Simulation summary

When Mn2SnSe4 (Pnma) is calculated with r2SCAN+rVV10, the rms displacement at 298 K (Se, a) is 0.108 Å, the rms displacement at 298 K (Se, b) is 0.113 Å and the rms displacement at 298 K (Se, c) is 0.103 Å.

When AgNbS3 (Cmcm) is calculated with r2SCAN, the rms displacement at 298 K (S, a) is 0.080 Å, the rms displacement at 298 K (S, b) is 0.085 Å and the rms displacement at 298 K (S, c) is 0.073 Å.

We ran r2SCAN+rVV10 on AgMg2GaTe4 (I-42m) and found that its rms displacement at 298 K (Te, c) is 0.130 Å and its rms displacement at 298 K (Te, perpendicular to c) is 0.127 Å.

When Tb3WO6(BO3) (P63) is calculated with r2SCAN, the rms displacement at 298 K (Tb, c) is 0.065 Å, the rms displacement at 298 K (Tb, perpendicular to c) is 0.067 Å, the rms displacement at 298 K (W, c) is 0.055 Å, the rms displacement at 298 K (W, perpendicular to c) is 0.058 Å, the rms displacement at 298 K (B, c) is 0.073 Å and the rms displacement at 298 K (B, perpendicular to c) is 0.070 Å.

We ran r2SCAN+U on SrMn(PO4)2 (P-3) and found that its rms displacement at 298 K (O, c) is 0.105 Å and its rms displacement at 298 K (O, perpendicular to c) is 0.088 Å.

We ran r2SCAN on ErPO4 (I41/amd) and found that its rms displacement at 298 K (Er, c) is 0.051 Å, its rms displacement at 298 K (Er, perpendicular to c) is 0.062 Å, its rms displacement at 298 K (P, c) is 0.049 Å, its rms displacement at 298 K (P, perpendicular to c) is 0.062 Å, its rms displacement at 298 K (O, c) is 0.068 Å and its rms displacement at 298 K (O, perpendicular to c) is 0.084 Å.

We ran r2SCAN on hexagonal Mn3Ge and found that its rms displacement at 298 K (Mn, c) is 0.078 Å, its rms displacement at 298 K (Mn, perpendicular to c) is 0.083 Å, its rms displacement at 298 K (Ge, c) is 0.074 Å and its rms displacement at 298 K (Ge, perpendicular to c) is 0.076 Å.

We ran r2SCAN+U on HfMoO4 (C2/m) and found that its rms displacement at 298 K (O, a) is 0.078 Å, its rms displacement at 298 K (O, b) is 0.078 Å and its rms displacement at 298 K (O, c) is 0.067 Å.

We ran r2SCAN+U on Ca2MnSbO6 (P21/m) and found that its rms displacement at 298 K (Sb, a) is 0.056 Å, its rms displacement at 298 K (Sb, b) is 0.050 Å, its rms displacement at 298 K (Sb, c) is 0.053 Å, its rms displacement at 298 K (O, a) is 0.084 Å, its rms displacement at 298 K (O, b) is 0.081 Å and its rms displacement at 298 K (O, c) is 0.082 Å.

We ran r2SCAN on K2SrNb6Cl18 (R-3) and found that its rms displacement at 298 K (K, c) is 0.249 Å, its rms displacement at 298 K (K, perpendicular to c) is 0.216 Å, its rms displacement at 298 K (Sr, c) is 0.124 Å, its rms displacement at 298 K (Sr, perpendicular to c) is 0.124 Å, its rms displacement at 298 K (Nb, c) is 0.099 Å and its rms displacement at 298 K (Nb, perpendicular to c) is 0.102 Å.

When NaNi(SO4)F·2H2O (P21/m) is calculated with r2SCAN+U, the rms displacement at 298 K (H, a) is 0.187 Å, the rms displacement at 298 K (H, b) is 0.172 Å, the rms displacement at 298 K (H, c) is 0.163 Å, the rms displacement at 298 K (S, a) is 0.089 Å, the rms displacement at 298 K (S, b) is 0.093 Å and the rms displacement at 298 K (S, c) is 0.081 Å.

When Sm3CuSiS7 (P63) is calculated with r2SCAN, the rms displacement at 298 K (Sm, c) is 0.087 Å, the rms displacement at 298 K (Sm, perpendicular to c) is 0.081 Å, the rms displacement at 298 K (Cu, c) is 0.128 Å, the rms displacement at 298 K (Cu, perpendicular to c) is 0.089 Å, the rms displacement at 298 K (Si, c) is 0.073 Å and the rms displacement at 298 K (Si, perpendicular to c) is 0.082 Å.